First-principles data

Calculations on the band of the O-H stretch of hydrogen-bonded OH bonded to Si (the higher in wavenumber of 2 such; one mode per cell) at the reacting site after the step O-H* + SiMe3(NMe2) → O-SiMe3* + HNMe2 on α-quartz SiO$_{2}$(0001) with 9.7 geminal SiOH/nm² (in-plane cell area of 1.4 nm²) with r2SCAN+rVV10 (remark: not checked against measurements; the product may have lower forms) yield an IR intensity per cell with the field normal to the surface of 1.1 km/mol. With GGA-PBEsol, we obtain for the band of the wag of H bonded to two B (mixed with the bend of BH bonded to B and Si; wag of BH2 bonded to B; the higher in wavenumber of 2 such; one mode per cell) at the reacting site after the step Si-H* + B2H6 → Si-B2H5* + H2 on Si(100)-(2×1), with one H on each dimer atom (1.2 nm² cell) (remark: not checked against measurements; the product may have lower forms) an IR intensity per cell with the field normal to the surface of 0.2 km/mol. Calculations on the band of the bend of CH bonded to two C and Ru (the 7th highest in wavenumber of 7 such; one mode per cell) at the reacting site after the step C5H5* → C5H4* + H* (earlier: Cp is adsorbed alone) on Ru(0001) (clean) (in-plane cell area of 1.0 nm²) with rev-vdW-DF2 (remark: not checked against measurements; the product may have lower forms) yield an IR intensity per cell with the field normal to the surface of 0.0 km/mol. Calculations on the band of the bend of OH bonded to In and Zn (the higher in wavenumber of 2 such; one mode per cell) at the reacting site before the step O-H* + AlMe3 → O-AlMe2* + CH4 on amorphous InGaZnO$_{4}$ slab bearing 6.9 OH per square nanometer of surface (in-plane cell area of 1.2 nm²) with GGA-PBEsol (remark: not checked against measurements; one small patch, and a learned potential made the glass; rough, from few k-points) yield an IR intensity per cell summed over both in-plane directions of 69 km/mol. Calculations on the band of the C-C stretch of CH3 bonded to C (mixed with the rock of CH3 bonded to C; the highest in wavenumber of 3 such; 4 modes per cell) at the reacting site after the step Hf(NEtMe)4 → Hf(NEtMe)3* + NEtMe* on bare beta-Si$_{3}$N$_{4}$ (0001) (in-plane cell area of 1.5 nm²) with GGA-PBEsol (remark: not checked against measurements; the product may have lower forms; rough, from few k-points) yield an IR intensity per cell summed over both in-plane directions of 51 km/mol. Calculations on the band of the twist of CH2 bonded to C and Ga (mixed with the rock of CH3 bonded to C; the higher in wavenumber of 2 such; one mode per cell) at the reacting site after the step O-H* + GaEt3 → O-GaEt2* + C2H6 on OH-covered monoclinic HfO$_{2}$($\bar{1}$11) (2.3 terminal OH nm⁻², 2.3 bridging OH nm⁻²) (in-plane cell area of 1.3 nm²) with r2SCAN+rVV10 (remark: not checked against measurements; the product may have lower forms) yield an IR intensity per cell with the field normal to the surface of 0.4 km/mol. Calculations on the band of the bend of OH bonded to two Al (mixed with the bend of OH bonded to two Al and Mo; the 4th highest in wavenumber of 7 such; one mode per cell) at the reacting site before the step O-H* + (O)2MoF4* → (O)3MoF3* + HF (earlier: MoF6 binds at O-H and loses F as HF, then the grafted group loses F as HF to another O-H) on OH-terminated α-Al$_{2}$O$_{3}$(0001) with 15.3 bridging OH nm⁻² (in-plane cell area of 1.4 nm²) with r2SCAN+rVV10 (remark: not checked against measurements) yield an IR intensity per cell with the field normal to the surface of 32 km/mol.